Calculated properties

When the reaction Al-O + H2O → Al-OH + H-O of one molecule with one Al-O bond in Zr2Al2O7 with an amorphous structure (at one 1.81 Å bond picked for a low transition state, with the attacked Al bonded to 5 O, and the leaving O to 1 Al and 2 Zr at angles of 101° and 125° to the bond, with the molecule beside it, before it reacts) is calculated with r2SCAN+rVV10 (remark: a learned potential made the glass; other bonds change too), the distance from the attacked Al to the leaving O is 1.83 Å, the distance from the attacked Al to the molecule's O is 2.02 Å, the distance from the molecule's O to the transferred H is 0.99 Å and the distance from the leaving O to the transferred H is 2.23 Å.

When the etch step (*Si)2(*SiF)SiF + HF(g) → (*Si)(*SiF)SiF2 + *SiH (HF breaking the Si-Si back bond; doped with P; P in place of a subsurface Si, two bonds from the site) on Si(100)-(2×1), with one F on each dimer atom (1.18 nm² cell) is calculated with HSE06-D3(BJ)//r2SCAN+rVV10 (remark: not checked against measurements; a state is metallic, and so sensitive to the k-mesh; its electronic state is in doubt), the adsorption energy before reaction (negative if bound) is -0.35 eV and the reaction energy (from the separated reactants to the product, at the best site found) is -0.57 eV.

When a Zn atom (bonded to 5 O; 3.69 Å from the defect) at an O vacancy holding one H (charge +1; as H on metal; the missing O was bonded to 1 In and 2 Zn; nearest metals Zn at 1.8 Å, In at 2.0 Å, Zn at 2.8 Å, Zn at 2.9 Å and Zn at 3.0 Å) in a-InGaZnO (In:Ga:Zn = 1:1:2) is calculated with LAK on r2SCAN geometries (remark: such values missed their lab check; a learned potential made the glass; the sign means little, as η is near 1), the quadrupole coupling C_Q of ⁶⁷Zn is 32.0 MHz.

We ran HSE06 on r2SCAN+rVV10 geometries on an m-Hf0.5Zr0.5O2 (100) slab in vacuum (P21/c, 6 cation layers) (alternating Hf and Zr planes, 3 H2O adsorbed per 27 Å² cell on each surface) (remark: not checked against measurements; some molecules are loosely bound and turn easily; sensitive to the arrangement of H) and found that its magnitude of the difference between its faces' vacuum levels is 0.02 eV and its change in ionisation energy from the bare film (from the bulk band edge, mean of both faces) is -1.27 eV.

We ran RPBE//rev-vdW-DF2 on CH2CHCHCO adsorbed on Ir(211) (remark: the same calculation in rev-vdW-DF2 missed its lab check on binding energies) and found that its harmonic free energy of adsorption at 10 Pa (200 °C) is -1.01 eV, its harmonic free energy of adsorption at 10 Pa (300 °C) is -0.72 eV and its harmonic free energy of adsorption at 10 Pa (400 °C) is -0.43 eV.

We ran LAK on Al on W's site in a stack of orthorhombic Hf0.5Zr0.5O2 between W(001) electrodes (interface 1, electrode-side interfacial plane, coordination 2 Hf + 8 W, 7.5×10^13 cm^-2) (remark: one site in one model) and found that its Bader charge of the Al atom is 0.49 e.

When a regular Si-Si bond with added H near the interface of Si4O5N2 on Si(001) (1.0 Å on the silicon side of interface no. 1) is calculated with HISS (remark: one site in one model; one charge is only metastable; the defect moves or rebonds away from this site; the same calculation in HSE06 missed its lab check), the transition level above valence band of Si (0/-1) is 1.62 eV.

When gaseous SnF3Cl⁻ (doublet, anion of: chlorotrifluorotin) is calculated with ωB97X-D3(BJ), the shortest Sn-F distance (center to ligand) is 1.951 Å, the longest Sn-F distance (center to ligand) is 2.003 Å, the Sn-Cl distance is 2.517 Å, the smallest Cl-Sn-F angle is 97 degrees, the largest Cl-Sn-F angle is 159 degrees and the smallest F-Sn-F angle is 96 degrees.

When an O atom (bonded to 4 In; 3.00 Å from the defect) at an O vacancy holding one H (charge +1; as H on metal; the missing O was bonded to 3 In and 1 Ga; nearest metals In at 2.1 Å, In at 2.4 Å, In at 2.5 Å, Ga at 3.2 Å and Ga at 3.4 Å) in amorphous oxide of In and Ga in the atomic ratio 3:1 is calculated with HSE06 on r2SCAN geometries (remark: such values missed their lab check; a learned potential made the glass; includes a lasting rearrangement of the glass), the quadrupole coupling C_Q of ¹⁷O is -2.99 MHz.

We ran r2SCAN ΔSCF on r2SCAN+rVV10 geometries on a Hf atom (bonded to 4 Cl, and to Ge of the surface) of intact adsorbed HfCl4 on p(2×2) asymmetric-dimer reconstruction of clean Ge(100) (surface coverage 0.78 nm⁻²) (remark: not checked against measurements; less sure, as electrons probably drifted into a level that the hole pulls down; less sure for a transition metal in a compound) and found that its core-level Hf 4f7/2 binding-energy shift (relative to Hf bonded to 4 Cl in gaseous HfCl4) is -2.81 eV and its final-state (screening) part of the Hf 4f7/2 shift (relative to Hf bonded to 4 Cl in gaseous HfCl4) is -2.35 eV.

We ran PBEsol ΔSCF on r2SCAN+rVV10 geometries on a surface Hf atom (bonded to 3 O and 3 F, and to N of the adsorbate; 2.2 Å below the adsorbate-free surface's top heavy atom) beside intact adsorbed aniline on fluorinated monoclinic HfO2(-111), with 18.3 F per nm² (coverage 0.76 per nm²) (remark: its lab check passed, but had no case like this; the surface is metastable, as it has a lower form; a bond of the surface opens; less sure, as electrons probably drifted into a level that the hole pulls down; less sure for a transition metal in a compound) and found that its core-level Hf 4f7/2 binding-energy shift (relative to the substrate's own line) is 0.59 eV.

When Ge on Si's site next to a vacancy of O in alpha-quartz SiO2 [P3221] (charge +1, spin 1/2, about C1 symmetry, nucleus: Si with 4 O at 1.61 to 1.62 Å, 3.11 Å from the atom with the most spin) is calculated with PBEsol on HSE06 geometries (remark: this charge is never the stable one; the isotropic part lacks core polarization), the isotropic ²⁹Si hyperfine coupling a is -32.4 MHz and the axial ²⁹Si hyperfine coupling b (A∥ = a + 2b) is -2.41 MHz.

We ran optB88-vdW//rev-vdW-DF2 on the transfer of N(CH3)2 from adsorbed Al(N(CH3)2)Br to the Al-terminated Al3Ta(110) surface leaving adsorbed AlBr (remark: this method puts whole depositions too far uphill; the surface itself rearranges) and found that its reaction energy (each species adsorbed separately) is 0.63 eV.

We ran RPBE on PBEsol geometries on interstitial carbon at the basal-plane ⟨a⟩-type edge dislocation in elemental ruthenium [No. 194] (1/3⟨11-20⟩(0001) slip system, line direction ξ = ⟨1-100⟩, 1 defect per 9.3 Å of line length) (remark: the same calculation in r2SCAN missed its lab check in other metals) and found that its binding energy to the dislocation (positive if they attract) is 1.61 eV.

We ran r2SCAN meta-GGA on an In atom (bonded to 5 O; to 6 O without the defect; 3.16 Å from the defect) at an O vacancy holding two H (charge +2; as one H on metal and a hydroxyl; the missing O was bonded to 1 In and 3 Ga; nearest metals Ga at 1.9 Å, Ga at 2.2 Å, Ga at 2.3 Å, In at 2.5 Å and Ga at 3.6 Å) in amorphous oxide of In and Ga in the atomic ratio 1:5 (remark: not checked against measurements; a learned potential made the glass; without the cell's charged background, about 0.2 eV higher per unit of positive charge; with the core hole its sign may differ) and found that its initial-state In 1s binding-energy shift (relative to its element's mean in the defect-free film) is -0.03 eV and its initial-state In 1s binding-energy shift (relative to the same atom without the defect) is 0.41 eV.

We ran r2SCAN meta-GGA on an unsupported 0.76-nm-thick nanosheet with (111) faces, made of ruthenium monosilicide [No. 221] (thickness 9 atomic layers, two Si-terminated surfaces, T = 300 K, I ∥ [10-1], resolved by atomic-sphere weights) and found that its share of the ballistic conductance (layer 1 from the top, Si) is 4.9 %, its share of the ballistic conductance (layer 2 from the top, Ru) is 23.3 %, its share of the ballistic conductance (layer 3 from the top, Si) is 4.0 %, its share of the ballistic conductance (layer 4 from the top, Ru) is 17.2 % and its share of the ballistic conductance (layer 5 from the top, Si) is 1.4 %.

When a tin atom occupying a gallium lattice site in zincblende gallium monophosphide (each chemical potential set to the energy per atom of the pure element) is calculated with HSE06 hybrid DFT (remark: not checked against measurements), the formation energy with Fermi level in mid gap is 1.42 eV, the most stable charge with Fermi level in mid gap is 1 e, the formation energy with Fermi level at valence band top (charge +1) is 0.29 eV and the formation energy with Fermi level at valence band top (charge 0) is 2.46 eV.

We ran one-shot HSE06 on r2SCAN+rVV10 orbitals and geometries on an antipolar o-ZrO2 (100) film (Pbca, freestanding, 6 cation layers thick) (planes indexed using lattice constants 10.1, 5.3, 5.1 Å, after adsorption of 1 NH3 on each face of the 27 Å² cell) (remark: not checked against measurements; sensitive to the arrangement of H; the k-mesh can miss a band edge) and found that its electron affinity (from the bulk band edge, mean of both faces) is 0.94 eV.

We ran r2SCAN+rVV10 on the reaction HfCl4 → HfCl3* + Cl* at a full inhibitor layer of thiophene (bound by thiophene → C4H4S*; 2.7 per nm²) on clean (110) surface of tungsten (in-plane cell area 1.48 nm²) (remark: not checked against measurements; from a constrained structure, not a true saddle) and found that its transition-state energy (relative to the separated reactants) is -0.53 eV, its activation barrier (from the adsorbed state) is 0.27 eV and its shift of the transition-state energy by the inhibitor (inhibited less uninhibited surface, each at its best site) is 2.49 eV.

We ran RPBE on interstitial fluorine impurity at the Σ5 (310)[001] symmetric tilt grain boundary of CsCl-type IrAl (1 solute atom per 0.85 nm²) (remark: not checked against measurements) and found that its Rice-Wang change in the work of separation per solute atom (negative if embrittling) (solute at its most stable site on either fracture surface) is -2.77 eV.

We ran HSE06 hybrid DFT on a lithium atom occupying a gallium lattice site in β-gallium sesquioxide [No. 12] (Ga site in a shell of 4 O, mean radius 1.84 Å, charge states -1 and -2 with net moments of 1 μB and 0 μB respectively, the -2 state being metastable) and found that its mass-weighted displacement ΔQ between the charge states (-1/-2) is 2.41 amu^½ Å and its largest displacement of an atom between the charge states (-1/-2) is 0.21 Å.

We ran B2GP-PLYP-D3(BJ)//ωB97X-D3(BJ) on the gas-phase electron-impact dissociative ionization ReO2F + e⁻ → O⁺ + ReOF + 2e⁻ (remark: not checked against measurements) and found that its thermochemical threshold energy at 0 K is 20.80 eV.

We ran r2SCAN ΔSCF on r2SCAN+rVV10 geometries on a Cl atom (bonded to Hf, and to Ti of the surface; one of 3 alike) of intact adsorbed HfCl4 on bare C54-TiSi2(001) (coverage 0.64 per nm²) (remark: not checked against measurements; the thin slab distorts; the surface is metastable, as it has a lower form; partly dissociated, with a bond stretched by over 18%) and found that its core-level Cl 2p3/2 binding-energy shift (relative to Cl bonded to Hf in gaseous HfCl4, after adding the adsorbate-free surface's work function) is -3.28 eV, its initial-state part of the Cl 2p3/2 shift (relative to Cl bonded to Hf in gaseous HfCl4, after adding the adsorbate-free surface's work function) is -0.89 eV and its final-state (screening) part of the Cl 2p3/2 shift (relative to Cl bonded to Hf in gaseous HfCl4, after adding the adsorbate-free surface's work function) is -2.39 eV.

When an In atom (bonded to 5 O; 3.85 Å from the defect) at interstitial H (charge +1; as a hydroxyl; nearest metals In at 2.4 Å, In at 2.5 Å, Ga at 2.6 Å, In at 2.8 Å and In at 3.0 Å) in a-InGaZnO (In:Ga:Zn = 2:1:1) is calculated with LAK on r2SCAN geometries (remark: such values missed their lab check, which had only other elements; a learned potential made the glass), the quadrupole coupling C_Q of ¹¹⁵In is 260 MHz.

When Mo(PF2)(PF3)3 adsorbed on Mo(110) is calculated with rev-vdW-DF2, the net Bader charge on the adsorbate is -1.19 e, the work function change on adsorption (one adsorbate per 1.75 nm²) is 0.52 eV and the highest harmonic wavenumber of the adsorbate is 837 cm-1.

We ran PBEsol + transition-state theory with r2SCAN vibrations on the Si vacancy on the Si/Ti-terminated (001) surface of FeB-type TiSi (unreconstructed surface, lowest-energy termination) (remark: the same calculation in r2SCAN missed its lab check on pure metals' adatoms; this ideal face wouldn't be stable in equilibrium) and found that its log10 of the defect's own diffusion coefficient in cm²/s at 300 °C (along [010]) is -21.0, its log10 of the surface mass-transport diffusivity δD in cm³/s at 100 °C (along [010], stoichiometric crystal) is -59.0, its log10 of the surface mass-transport diffusivity δD in cm³/s at 300 °C (along [010], stoichiometric crystal) is -41.4 and its log10 of the surface mass-transport diffusivity δD in cm³/s at 400 °C (along [010], stoichiometric crystal) is -36.5.

We ran r2SCAN with half a core hole on an O atom (neighbours Ga at 1.85 Å (which has 4 O), In at 2.15 Å (6 O), In at 2.18 Å (6 O); 3.21 Å from the defect) at an O vacancy (charge 0; the missing O was bonded to 2 In and 1 Ga; nearest metals Ga at 1.6 Å, In at 1.9 Å, In at 2.6 Å, In at 3.5 Å and In at 3.7 Å) in amorphous In-Ga-Zn oxide (In:Ga:Zn = 3:1:1) (1 eV broadening, energy scale calibrated to ZnO's measured peak) (remark: not checked against measurements; a learned potential made the glass; it may ionize in a larger cell) and found that its peak cross-section of the O K-edge absorption (1st of 2 peaks) is 1.23 Mb and its peak cross-section of the O K-edge absorption (2nd of 2 peaks) is 0.76 Mb.

We ran RPBE//rev-vdW-DF2 on an adlayer of MoCp on Mo/N-terminated β-Mo2N(001) (slab cell with a surface area of 1.08 nm²) (remark: not checked against measurements; lies above a mixture of thinner and denser layers in rev-vdW-DF2) and found that its mean formation energy per adsorbate (1.9 per nm², against Mo(s), CH4(g) and H2(g)) is 6.39 eV.

We ran PBEsol on HSE06 geometries on an O vacancy with added N (charge -1; 2.6 Å into the amorphous Al2O3 from the interface; nearest its centre are N at 0.0 Å, Al at 1.8 Å and Al at 1.9 Å) in a stack of amorphous Al2O3 on amorphous InGaZnO4 (remark: atoms' shifts narrowly missed their lab check; one small model of the interface; includes a wider rearrangement of the stack) and found that its initial-state Al 2p binding-energy shift caused by the defect (one atom 1.8 Å from the defect's centre) is -0.48 eV, its initial-state Al 2p binding-energy shift caused by the defect (one atom 1.9 Å from the defect's centre) is -0.15 eV, its initial-state Al 2p binding-energy shift caused by the defect (one atom 2.0 Å from the defect's centre) is -0.08 eV, its initial-state In 3d binding-energy shift caused by the defect (one atom 2.2 Å from the defect's centre) is 0.30 eV, its initial-state O 1s binding-energy shift caused by the defect (one atom 2.6 Å from the defect's centre, the lower in value of 2 sorts there) is 0.00 eV and its initial-state O 1s binding-energy shift caused by the defect (one atom 2.6 Å from the defect's centre, the higher in value of 2 sorts there) is 0.50 eV.

We ran r2SCAN ΔSCF on r2SCAN+rVV10 geometries on a surface O atom (bonded to H and Al, and to Ti of the adsorbate; 0.3 Å below the adsorbate-free surface's top heavy atom) beside intact adsorbed TiCl4 on amorphous Al2O3 with 7.2 OH per nm² (coverage 0.90 per nm²) (remark: its lab check passed, but had no case like this; one small patch, and a learned potential made the glass; the surface is metastable, as it has a lower form) and found that its core-level O 1s binding energy (from the vacuum level of the adsorbate-free surface, calibrated to one measured line) is 537.33 eV, its core-level O 1s binding-energy shift (relative to the substrate's own line) is 1.30 eV, its initial-state part of the O 1s shift (relative to the substrate's own line) is 0.98 eV and its final-state (screening) part of the O 1s shift (relative to the substrate's own line) is 0.32 eV.

We ran ωB97M-V/SMD//B3LYP-D4 on acid hydrolysis of the P–O bond in PO(OH)2-OPO(OH)2 (a cluster model of phosphosilicate glass) by H3O⁺ in aqueous solution (3 additional explicit H₂O, etchant at 1 mol L⁻¹, associative reaction path) (remark: this method missed its lab check; probably too high, as the hydronium must stay beside the bond) and found that its electronic energy of the reactant complex relative to the separated reactants is -76.9 kJ/mol, its electronic energy of the first transition state relative to the separated reactants (P-O forms and H transfer) is 8.9 kJ/mol, its electronic energy of the intermediate relative to the separated reactants (adduct) is -2.8 kJ/mol, its electronic energy of the second transition state relative to the separated reactants (P-O breaks and 3 H transfers) is 19.3 kJ/mol and its electronic energy of the product complex relative to the separated reactants is -93.8 kJ/mol.

We ran ωB97M-V/SMD//B3LYP-D4 with no outer waters on the substitution step from [Si(C6H5O2)(OH)3] + C6H6O2 to [Si(C6H5O2)2(OH)2] + H2O in water (ligand, in any protonation state: catecholate) (remark: not checked against measurements, and ωB97M-V/SMD's mean absolute error on binding constants is 8.1 log units) and found that its log10 of the equilibrium constant at 25 °C is -1.9 and its standard Gibbs energy of reaction at 25 °C is 11.1 kJ/mol.